Computed values

1. Pt2S3Se, sulfur-site tellurium (TeS) (site 1 of 3) in a sheet, with 8.33% tellurium: HSE06 height between the outermost atoms 2.814 Å, mean distance from the doped site to its 3 nearest neighbours 2.613 Å, change in area per atom 1.561 %